Simulation summary

| Crystal | Symmetry | Method | Remark | TiB–TiC mixing energy (Cmcm endmembers as reference) [meV per atom] |
|---|---|---|---|---|
| orthorhombic Ti₂BC | Amm2 | RPA@r2SCAN | doubtful: the cell and its end members may not have kept one structure | 148.2 |